bare Al(111) surface, ordered monolayer of the phosphonic acid C12H27O3P (R-PO(OH)2 → RPO3* + H2, R = dodecyl) by r²SCAN+rVV10 on rev-vdW-DF2 geometries (remark: this kind of calculation missed its lab check; at one density or more, the molecules pull a cation off the surface, and may etch it) -> molecular areal density of lowest energy per molecule (candidates 3.63, 4.15 and 4.84) 4.84 molecules/nm²
bare Ir(111) surface, ordered monolayer of the amine C10H6F17N (R-NH2 → RNH2*, R = 1H,1H,2H,2H-perfluorodecyl) by optB88-vdW on rev-vdW-DF2 geometries (remark: this kind of calculation missed its lab check) -> molecular areal density of lowest energy per molecule (candidates 2.24, 2.62 and 3.14) 2.62 molecules/nm²
adsorbate-free TiN(100), ordered monolayer of the thiol C8H18S (R-SH → RS* + ½ H2, R = octyl) by r²SCAN+rVV10 on rev-vdW-DF2 geometries (remark: this kind of calculation missed its lab check) -> molecular areal density of lowest energy per molecule (candidates 3.2, 3.74 and 4.48) 3.20 molecules/nm²
adsorbate-free GaN(10-10), ordered monolayer of the carboxylic acid C8H8O2 (R-COOH → RCOO* + H*, R = benzyl, H* on a surface anion) by BEEF-vdW on rev-vdW-DF2 geometries (remark: this kind of calculation missed its lab check) -> molecular areal density of lowest energy per molecule (candidates 2.43, 3.04 and 4.06) 3.04 molecules/nm²
clean rutile TiO2 (110) surface, ordered monolayer of C6H6O (R-OH → RO* + H*, R = phenyl, H* on a surface anion) by r²SCAN+rVV10 on rev-vdW-DF2 geometries (remark: this kind of calculation missed its lab check; sensitive to the slab's thickness; at one density or more, not every molecule is bonded to the surface; at one density or more, protons moved, so the layer isn't quite the equation's product) -> molecular areal density of lowest energy per molecule (candidates 2.61, 3.49 and 5.23) 2.61 molecules/nm²
bare tetragonal SrTiO3(001), TiO2-ended, ordered monolayer of the thiol C4H10S (R-SH → RS* + H*, R = butyl, H* on a surface anion) by r²SCAN+rVV10 on rev-vdW-DF2 geometries (remark: this kind of calculation missed its lab check; at one density or more, protons moved, so the layer isn't quite the equation's product) -> energetically most favourable coverage on a per-molecule basis, of 3.3 and 4.95 3.30 molecules/nm²
bare Ta(110) surface, ordered monolayer of the carboxylic acid C12H25NO2 (R-COOH → RCOO* + ½ H2, R = 11-aminoundecyl) by BEEF-vdW on rev-vdW-DF2 geometries (remark: this kind of calculation missed its lab check; at one density or more, a carboxylate has bent over, and binds through its carbon too) -> molecular areal density of lowest energy per molecule (candidates 3.72, 4.35 and 5.21) 3.72 molecules/nm²
adsorbate-free RuAl(110), ordered monolayer of the carboxylic acid C13H23F3O2 (R-COOH → RCOO* + ½ H2, R = 12,12,12-trifluorododecyl) by r²SCAN+rVV10 on rev-vdW-DF2 geometries (remark: this kind of calculation missed its lab check; r2SCAN+rVV10's magnetism here may be an artefact) -> energetically most favourable coverage on a per-molecule basis, of 3.19 and 3.99 3.99 molecules/nm²
clean monoclinic ZrO2(-111), ordered monolayer of the amine C10H6F17N (R-NH2 → RNH2*, R = 1H,1H,2H,2H-perfluorodecyl) by optB88-vdW on rev-vdW-DF2 geometries (remark: this kind of calculation missed its lab check) -> energetically most favourable coverage on a per-molecule basis, of 2.25 and 3.38 2.25 molecules/nm²